{"compound": "Si(100)-(2×1), with one H on each dimer atom, carrying the product of Si-H* + Mo(NMe2)4 → Si-Mo(NMe2)3* + HNMe2", "system": "H2 adsorbed, lateral cell area: 1.18 nm²", "method": "r2SCAN+rVV10", "remark": "not checked against measurements; the precursor's own reaction is doubtful", "molecular adsorption energy (negative if bound) [eV]": -0.30}
{"compound": "bare Ru(0001)", "system": "reaction [C8H17S]* + Hf(NMe2)4 → NMe2* + [C8H17S]Hf(NMe2)3 (Hf(NMe2)4 = tetrakis(dimethylamido)hafnium) at a full inhibitor layer of 1-octanethiol (bound by OctSH → C8H17S* + ½ H2; 5.7 per nm²), 1.57 nm² cell, gas at 10 Pa", "method": "transition-state theory on r2SCAN+rVV10", "remark": "not checked against measurements; an inhibitor lifts off the surface, over an unknown barrier; from a constrained structure, not a true saddle; the final products' energy is unknown; with estimated vibrations", "log10 of the net rate per site in s⁻¹, ignoring competing reactions (150 °C)": -96.1, "log10 of the net rate per site in s⁻¹, ignoring competing reactions (250 °C)": -79.0, "log10 of the net rate per site in s⁻¹, ignoring competing reactions (350 °C)": -67.4}
{"compound": "non-crystalline Si3N4 with 4.3 surface NH2 and 4.3 surface NH per square nanometer", "system": "reaction [C8H17O3P]H* + HfCp(NMe2)3 → [C8H17O3P]Hf(C5H5)(NMe2)2* + HNMe2 (HfCp(NMe2)3 = (cyclopentadienyl)tris(dimethylamido)hafnium) at a full inhibitor layer of octylphosphonic acid (bound by OctPO3H2 + NH2* → PC8H18O3* + NH3; 4.3 per nm²), less one molecule per cell,, A = 1.16 nm², P = 10 Pa", "method": "transition-state theory on ωB97M-V//r2SCAN+rVV10", "remark": "not checked against measurements; its edge-sharing tetrahedra may be unusually reactive; one patch of a glass that a learned potential made; the reference layer relaxed to a lower form; the slab has a lower form; with estimated vibrations", "log10 of the net rate per site in s⁻¹, ignoring competing reactions (150 °C)": -12.7, "log10 of the net rate per site in s⁻¹, ignoring competing reactions (250 °C)": -11.5, "log10 of the net rate per site in s⁻¹, ignoring competing reactions (350 °C)": -10.7}
{"compound": "wurtzite CoO(0001) with 5.7 bridging OH per nm² (a model of native cobalt oxide)", "system": "reaction Ru(tmm)(CO)3 → Ru(tmm)(CO)2* + CO (Ru(tmm)(CO)3 = tricarbonyl(trimethylenemethane)ruthenium) at a full inhibitor layer of 3-hexyne (bound by hexyne + H* → C6H11*; 2.8 per nm²), less one molecule per cell,, A = 1.40 nm², P = 10 Pa", "method": "transition-state theory on rev-vdW-DF2//r2SCAN+rVV10", "remark": "not checked against measurements; an unconfirmed saddle; this method nearly closes the oxide's gap; with estimated vibrations", "Arrhenius activation energy of the reaction from the adsorbed state (250 °C) [eV]": 1.48, "log10 of the rate constant of the reaction from the adsorbed state in s⁻¹ (250 °C)": -1.2, "log10 of the reverse rate constant in s⁻¹ (250 °C)": 9.0, "log10 of the reaction probability per collision (250 °C)": -15.3}
{"compound": "clean Cu(110)", "system": "reaction [C6H6N]* + MoO2Cl2 → Cl* + [C6H6N]MoO2Cl at a full inhibitor layer of aniline (bound by aniline → C6H6N* + ½ H2; 3.7 per nm²), lateral cell area: 1.08 nm²", "method": "rev-vdW-DF2//r2SCAN+rVV10", "remark": "not checked against measurements; from a constrained structure, not a true saddle; the top may be a constrained point on the way into the layer", "transition-state energy (relative to the separated reactants) [eV]": -0.02}
{"compound": "bare TiN(100) surface", "system": "reaction [C4H7O]* + MoO2Cl2 → Cl* + [C4H7O]MoO2Cl* at a full inhibitor layer of butanal (bound by butanal → C4H7O* + ½ H2; 5.6 per nm²), A = 1.78 nm², P = 10 Pa", "method": "transition-state theory on r2SCAN+rVV10", "remark": "not checked against measurements; from a constrained structure, not a true saddle; the top may be a constrained point on the way into the layer; with estimated vibrations", "log10 of the prefactor of the reaction from the adsorbed state in s⁻¹ (400 °C)": 10.9, "log10 of the rate constant of the reaction from the adsorbed state in s⁻¹ (400 °C)": 3.4, "log10 of the reverse rate constant in s⁻¹ (400 °C)": -2.7, "log10 of the reaction probability per collision (400 °C)": -9.7}
{"compound": "clean Ir(111)", "system": "bis(ethylcyclopentadienyl)ruthenium adsorbed on a full inhibitor layer of aniline (bound by aniline → aniline*; 1.3 per nm²), A = 1.59 nm², P = 10 Pa", "method": "transition-state theory on optB88-vdW//r2SCAN+rVV10", "remark": "not checked against measurements; with estimated vibrations", "log10 of the equilibrium fractional coverage by the intact molecule, ignoring reactions (250 °C)": -1.9}
{"compound": "clean W(110)", "system": "trimethylaluminium adsorbed on a full inhibitor layer of butanethiol (bound by BuSH → C4H9S* + ½ H2; 6.1 per nm²), lateral cell area: 1.48 nm²", "method": "transition-state theory on optB88-vdW//r2SCAN+rVV10", "remark": "not checked against measurements; with estimated vibrations", "log10 of the rate constant of molecular desorption in s⁻¹ (150 °C)": 12.2, "log10 of the rate constant of molecular desorption in s⁻¹ (250 °C)": 12.9}
{"compound": "hydroxylated w-ZnO(0001) with 5.6 bridging OH nm⁻²", "system": "reaction RuCp2 → Ru(C5H5)* + C5H5* (RuCp2 = bis(cyclopentadienyl)ruthenium), A = 1.08 nm², P = 10 Pa", "method": "transition-state theory on HSE06-D3(BJ)//r2SCAN+rVV10", "remark": "r2SCAN+rVV10 missed its lab check on sticking probabilities; crowded by its periodic images; from a constrained structure, not a true saddle; the polar slab has an unscreened field; the product can fall back, so it assumes a further step that takes 1 s; with estimated vibrations", "log10 of the net rate per site in s⁻¹, ignoring competing reactions (150 °C)": -19.5, "log10 of the net rate per site in s⁻¹, ignoring competing reactions (250 °C)": -18.4, "log10 of the net rate per site in s⁻¹, ignoring competing reactions (350 °C)": -17.6, "log10 of the net rate per site in s⁻¹, ignoring competing reactions (450 °C)": -17.1}
{"compound": "amorphous MoO3 with 4.1 OH per nm² (a model of molybdenum's native oxide)", "system": "reaction Ru(tmm)(CO)3 → Ru(tmm)(CO)2* + CO (Ru(tmm)(CO)3 = tricarbonyl(trimethylenemethane)ruthenium) at a full inhibitor layer of butylphosphonic acid (bound by BuPO3H2 + OH* → PC4H10O3* + H2O; 3.4 per nm²), 1.46 nm² cell", "method": "rev-vdW-DF2//r2SCAN+rVV10", "remark": "not checked against measurements; a structure isn't fully relaxed; one patch of a glass that a learned potential made", "reaction energy (from the separated reactants to the separated products) [eV]": 1.47}
{"compound": "product state of O-H* + MoOCl4 → O-MoOCl3* + HCl on hydroxylated monoclinic ZrO2(-111) (4.5 bridging OH nm⁻²)", "system": "reaction MoOCl3* + H2 → MoHCl3(OH)*, A = 1.33 nm², P = 10 Pa", "method": "transition-state theory on optB88-vdW//r2SCAN+rVV10", "remark": "not checked against measurements; the product can fall back, so it assumes a further step that takes 1 s; with estimated vibrations", "log10 of the net rate per site in s⁻¹, ignoring competing reactions (150 °C)": -21.9, "log10 of the net rate per site in s⁻¹, ignoring competing reactions (250 °C)": -19.9, "log10 of the net rate per site in s⁻¹, ignoring competing reactions (350 °C)": -18.6, "log10 of the net rate per site in s⁻¹, ignoring competing reactions (450 °C)": -17.6}
{"compound": "bare (001) face of TiSi2 in the C54 structure (Strukturbericht notation)", "system": "MoCl5 adsorbed on a full inhibitor layer of ethanol (bound by EtOH → C2H5O* + H*; 5.1 per nm²), less one molecule per cell,, lateral cell area: 1.57 nm²", "method": "r2SCAN+rVV10", "remark": "not checked against measurements; the slab has a lower form", "molecular adsorption energy (negative if bound) [eV]": -2.66}
{"compound": "bare Co(0001)", "system": "reaction CoCp(CO)2 → Co(C5H5)(CO)* + CO* (CoCp(CO)2 = dicarbonyl(cyclopentadienyl)cobalt) at a full inhibitor layer of aniline (bound by aniline → C6H6N* + ½ H2; 2.0 per nm²), 1.47 nm² cell, gas at 10 Pa", "method": "transition-state theory on rev-vdW-DF2//r2SCAN+rVV10", "remark": "not checked against measurements; from a constrained structure, not a true saddle; the inhibitors move aside, over an unknown barrier; the top may be a constrained point on the way into the layer; with estimated vibrations", "Arrhenius activation energy of the reaction from the adsorbed state (250 °C) [eV]": 0.43, "log10 of the rate constant of the reaction from the adsorbed state in s⁻¹ (250 °C)": 7.9, "log10 of the reverse rate constant in s⁻¹ (250 °C)": -8.6, "log10 of the reaction probability per collision (250 °C)": -3.5}
{"compound": "hydroxylated monoclinic HfO2(-111), with 2.3 terminal OH and 2.3 bridging OH per nm²", "system": "reaction Ru(dmbd)(CO)3 → RuC9H10O3* (in which the surface's O-H bond parts; Ru(dmbd)(CO)3 = tricarbonyl(2,3-dimethylbutadiene)ruthenium), 1.31 nm² cell", "method": "HSE06-D3(BJ)//r2SCAN+rVV10", "remark": "r2SCAN+rVV10 missed its lab check on barriers", "activation barrier (from the adsorbed state) [eV]": 0.89, "transition-state energy (relative to the separated reactants) [eV]": -0.24}
{"compound": "a-SiO2 with a surface OH coverage of 4.1 per nm²", "system": "reaction Mo(CO)6 → Mo(CO)5* + CO at a full inhibitor layer of (dimethylamino)dimethyl(octyl)silane (bound by SiMe2(nOct)(NMe2) + H* → SiC10H23* + C2H7N; 2.8 per nm²), less one molecule per cell,, A = 1.45 nm², P = 10 Pa", "method": "transition-state theory on r2SCAN+rVV10", "remark": "not checked against measurements; one patch of a glass that a learned potential made; the reference layer relaxed to a lower form; the slab has a lower form; with estimated vibrations", "Arrhenius activation energy of the reaction from the adsorbed state (250 °C) [eV]": 1.48, "log10 of the prefactor of the reaction from the adsorbed state in s⁻¹ (250 °C)": 11.9, "log10 of the rate constant of the reaction from the adsorbed state in s⁻¹ (250 °C)": -2.4, "log10 of the reverse rate constant in s⁻¹ (250 °C)": 5.7, "Arrhenius activation energy of desorption of the gaseous product (250 °C) [eV]": 0.07, "log10 of the prefactor of desorption of the gaseous product in s⁻¹ (250 °C)": 13.5}
{"compound": "hydroxylated rutile-type SnO2(110) with 4.7 μ1-OH and 4.7 μ2-OH per nm²", "system": "MoO2Cl2 adsorbed on a full inhibitor layer of (dimethylamino)trimethylsilane (bound by SiMe3(NMe2) + H* → SiC3H9* + C2H7N; 2.3 per nm²), less one molecule per cell,, A = 1.29 nm², P = 10 Pa", "method": "transition-state theory on rev-vdW-DF2//r2SCAN+rVV10", "remark": "not checked against measurements; sensitive to the slab's thickness; with estimated vibrations", "log10 of the equilibrium fractional coverage by the intact molecule, ignoring reactions (400 °C)": -9.1}
{"compound": "bare Pt(111)", "system": "reaction Hf(NMe2)4 → C8H23HfN4* + H* (by C-H scission; Hf(NMe2)4 = tetrakis(dimethylamido)hafnium) at a full inhibitor layer of pyridine (bound by pyridine → C5H4N* + ½ H2; 4.2 per nm²), 1.67 nm² cell, gas at 10 Pa", "method": "transition-state theory on optB88-vdW//r2SCAN+rVV10", "remark": "not checked against measurements; no saddle was found; the inhibitors move aside, over an unknown barrier; the products lie above the transition state; with estimated vibrations", "log10 of the reaction probability per collision (250 °C)": -15.6}
{"compound": "amorphous WO3 with 4.1 OH per nm² (a model of tungsten's native oxide)", "system": "reaction Mo(cht)(CO)3 → Mo(cht)(CO)2* + CO (Mo(cht)(CO)3 = tricarbonyl(cycloheptatriene)molybdenum), 1.46 nm² cell", "method": "HSE06-D3(BJ)//r2SCAN+rVV10", "remark": "not checked against measurements; one patch of a glass that a learned potential made; the path was followed in a higher electronic state", "reaction energy (from the separated reactants to the adsorbed products) [eV]": 0.47}
{"compound": "bare CoSi2(111) with the surface stacking sequence Si/Co/Si", "system": "MoCl5 adsorbed on a full inhibitor layer of aniline (bound by aniline → C6H6N* + H*; 3.6 per nm²), less one molecule per cell,, A = 1.10 nm², P = 10 Pa", "method": "transition-state theory on r2SCAN+rVV10", "remark": "not checked against measurements; with estimated vibrations", "log10 of the equilibrium fractional coverage by the intact molecule, ignoring reactions (400 °C)": 0.0}
{"compound": "unpassivated (010)-oriented NiSi (Pnma axes, with b the smallest lattice constant)", "system": "reaction Ru(EtCp)2 → C14H17Ru* + H* (by C-H scission; Ru(EtCp)2 = bis(ethylcyclopentadienyl)ruthenium) at a full inhibitor layer of aniline (bound by aniline → C6H6N* + H*; 2.7 per nm²), A = 1.13 nm², P = 10 Pa", "method": "transition-state theory on optB88-vdW//r2SCAN+rVV10", "remark": "not checked against measurements; from a constrained structure, not a true saddle; the slab has a lower form; the top may be a constrained point on the way into the layer; with estimated vibrations", "log10 of the net rate per site in s⁻¹, ignoring competing reactions (150 °C)": -8.5, "log10 of the net rate per site in s⁻¹, ignoring competing reactions (250 °C)": -7.1, "log10 of the net rate per site in s⁻¹, ignoring competing reactions (350 °C)": -6.2}
{"compound": "bare Mo(110)", "system": "reaction C2H5* → C2H4 + H* at a full inhibitor layer of iodoethane (bound by EtI → C2H5* + I*; 2.6 per nm²), 1.54 nm² cell", "method": "optB88-vdW//r2SCAN+rVV10", "remark": "r2SCAN+rVV10 missed its lab check on layers' densities and losses", "activation barrier [eV]": 0.33, "reaction energy (to the adsorbed products) [eV]": 0.03, "reaction energy (to the separated products) [eV]": 1.03, "desorption energy of the gaseous product [eV]": 1.00}
{"compound": "a-Ta2O5 with a surface OH coverage of 4.7 per nm²", "system": "reaction O-H* + MoCp2H2 → O-MoH(C5H5)2* + H2 (MoCp2H2 = bis(cyclopentadienyl)dihydridomolybdenum), A = 1.27 nm², P = 10 Pa", "method": "transition-state theory on ωB97M-V//r2SCAN+rVV10", "remark": "not checked against measurements; a structure isn't fully relaxed; one patch of a glass that a learned potential made; the slab has a lower form", "log10 of the rate constant of desorption of the gaseous product in s⁻¹ (250 °C)": 12.7}
{"compound": "amorphous Al2O3 with 7.2 F per nm²", "system": "bis(cyclopentadienyl)ruthenium adsorbed, 1.11 nm² cell", "method": "transition-state theory on HSE06-D3(BJ)//r2SCAN+rVV10", "remark": "not checked against measurements; one patch of a glass that a learned potential made; the slab has a lower form", "Arrhenius activation energy of molecular desorption (250 °C) [eV]": 0.97, "log10 of the rate constant of molecular desorption in s⁻¹ (150 °C)": 5.1, "log10 of the rate constant of molecular desorption in s⁻¹ (250 °C)": 7.3, "log10 of the rate constant of molecular desorption in s⁻¹ (350 °C)": 8.8, "log10 of the rate constant of molecular desorption in s⁻¹ (450 °C)": 9.8}
{"compound": "clean Ge(100)-p(2×2) with buckled dimers vs. amorphous SiO2 with 4.1 OH/nm²", "system": "initial uptake of SiHCl3 with no inhibitor, precursor gas at 10 Pa", "method": "transition-state theory on optB88-vdW//r2SCAN+rVV10 (no better than guessing on published processes)", "remark": "r2SCAN+rVV10 missed its lab check on sticking probabilities; first steps on ideal surfaces, not a film's selectivity; one patch of a glass that a learned potential made; the limits are for a further step that takes 1 s or no time; the slab has a lower form; this approach missed its lab check on selectivity; uptake on SiO2 may be too low", "lower limit of log10 of the uptake rate on bare Ge over that on SiO2 (500 °C)": -0.3}
{"compound": "bare Ru(0001) compared with bare amorphous HfO2", "system": "initial uptake of bis(ethylcyclopentadienyl)ruthenium with no inhibitor, precursor gas at 10 Pa", "method": "transition-state theory on optB88-vdW//r2SCAN+rVV10 (no better than guessing on published processes)", "remark": "r2SCAN+rVV10 missed its lab check on sticking probabilities; first steps on ideal surfaces, not a film's selectivity; one patch of a glass that a learned potential made; the limits are for a further step that takes 1 s or no time; this approach missed its lab check on selectivity; uptake on Ru(0001) may be too high; uptake on bare HfO2 may be too low", "lower limit of log10 of the uptake rate on Ru(0001) over that on bare HfO2 (150 °C)": 0.0, "lower limit of log10 of the uptake rate on Ru(0001) over that on bare HfO2 (250 °C)": 0.0, "upper limit of log10 of the uptake rate on Ru(0001) over that on bare HfO2 (150 °C)": 15.2, "upper limit of log10 of the uptake rate on Ru(0001) over that on bare HfO2 (250 °C)": 13.2}
{"compound": "H-covered Si0.5Ge0.5(100)-(2×1) in which both atoms of every dimer carry one H each", "system": "SiH3Cl adsorbed, A = 1.22 nm², P = 10 Pa", "method": "transition-state theory on r2SCAN+rVV10", "remark": "not checked against measurements; one random arrangement of the alloy", "log10 of the equilibrium fractional coverage by the intact molecule, ignoring reactions (250 °C)": -9.2}